{"compound": "orthorhombic RbZn3Sb3", "space_group": "#69", "method": "r2SCAN meta-GGA", "D_calc [g/cm3]": 5.02, "formation energy ΔE_cp relative to the most competing phases [meV per atom]": 36, "atomisation energy per atom [eV/atom]": 2.06, "DOS at E_F [per eV per atom]": 0.21}
{"compound": "MoO3", "space_group": "P1", "method": "r²SCAN+rVV10", "D_calc [g/cm3]": 4.67, "formation energy ΔE_cp relative to the most competing phases [meV per atom]": 38, "atomisation energy per atom [eV/atom]": 5.69, "observed": "MoO3 (rhombic, Pnma): density = 4.7 g/cm³, cohesive energy = 5.5367 eV per atom (0 K)"}
{"compound": "monoclinic neodymium sesquioxide", "method": "DFT (PBEsol)", "D_calc [g/cm3]": 7.23, "observed": "Nd2O3 (P-3m1): density = 7.24 g/cm³ (293 K)"}
{"compound": "TaAlB4", "space_group": "P6/mmm", "method": "r2SCAN meta-GGA", "D_calc [g/cm3]": 7.90, "formation energy ΔE_cp relative to the most competing phases [meV per atom]": 46, "atomisation energy per atom [eV/atom]": 6.43, "DOS at E_F [per eV per atom]": 0.11}
{"compound": "RbNaMgO2", "space_group": "C2/c", "method": "r2SCAN meta-GGA", "D_calc [g/cm3]": 3.46, "formation energy ΔE_cp relative to the most competing phases [meV per atom]": -8, "atomisation energy per atom [eV/atom]": 3.77}
{"compound": "Mg(BF4)Br", "space_group": "C2/c", "method": "r2SCAN meta-GGA", "D_calc [g/cm3]": 2.96, "atomisation energy per atom [eV/atom]": 4.75}
{"compound": "triclinic TeSe", "space_group": "#1", "method": "r²SCAN+rVV10", "D_calc [g/cm3]": 5.66, "formation energy ΔE_cp relative to the most competing phases [meV per atom]": 2, "atomisation energy per atom [eV/atom]": 2.60}
{"compound": "monoclinic BiGeTaO6", "space_group": "#7", "method": "r²SCAN+rVV10", "D_calc [g/cm3]": 7.48, "formation energy ΔE_cp relative to the most competing phases [meV per atom]": 98, "atomisation energy per atom [eV/atom]": 5.75}
{"compound": "monoclinic SnP6S", "space_group": "#8", "method": "optB86b-vdW", "D_calc [g/cm3]": 3.39, "formation energy ΔE_cp relative to the most competing phases [meV per atom]": 92, "DOS at E_F [per eV per atom]": 0.12}
{"compound": "V2CAs MAX phase", "method": "DFT (PBE)", "D_calc [g/cm3]": 6.58, "formation energy ΔE_cp relative to the most competing phases [meV per atom]": -23, "atomisation energy per atom [eV/atom]": 5.94, "DOS at E_F [per eV per atom]": 0.70, "observed": "density = 6.63 g/cm³ (theoretical density from lattice parameters)"}
{"compound": "Li2Co3FeO8", "space_group": "R-3m", "method": "r2SCAN meta-GGA", "D_calc [g/cm3]": 4.93, "formation energy ΔE_cp relative to the most competing phases [meV per atom]": 6, "atomisation energy per atom [eV/atom]": 4.78, "DOS at E_F [per eV per atom]": 0.15}
{"compound": "anatase HfO2", "space_group": "I41/amd", "method": "r2SCAN meta-GGA", "D_calc [g/cm3]": 8.32, "atomisation energy per atom [eV/atom]": 7.78, "observed": "HfO2 (monoclinic, P21/c): cohesive energy = 7.81 eV per atom (atomization enthalpy at 298 K, thermochemical cycle); HfO2 (tetragonal, P42/nmc): density = 10.1 g/cm³"}
{"compound": "hexagonal Ti5RhSb3", "space_group": "#193", "method": "r2SCAN meta-GGA", "D_calc [g/cm3]": 7.29, "formation energy ΔE_cp relative to the most competing phases [meV per atom]": 89, "atomisation energy per atom [eV/atom]": 4.64, "DOS at E_F [per eV per atom]": 0.90}
{"compound": "rhombohedral manganese(II) niobate (MnNb2O6)", "space_group": "#146", "method": "DFT (PBE)", "D_calc [g/cm3]": 4.83, "atomisation energy per atom [eV/atom]": 6.43, "observed": "MnNb2O6 (manganocolumbite, Pbcn): density = 5.28 g/cm³"}
{"compound": "tetragonal cobalt disilicide (CoSi2)", "space_group": "#142", "method": "r2SCAN meta-GGA", "D_calc [g/cm3]": 5.21, "formation energy ΔE_cp relative to the most competing phases [meV per atom]": 61, "atomisation energy per atom [eV/atom]": 5.03, "DOS at E_F [per eV per atom]": 0.24, "observed": "CoSi2 (Fm-3m): cohesive energy = 341.1 kcal/mol (latent heat of sublimation); CoSi2 (cubic, Fm-3m): density = 4.95 g/cm³"}
{"compound": "PbGeF8", "space_group": "Cmmm", "method": "r2SCAN meta-GGA", "D_calc [g/cm3]": 5.51, "formation energy ΔE_cp relative to the most competing phases [meV per atom]": 8, "atomisation energy per atom [eV/atom]": 3.66}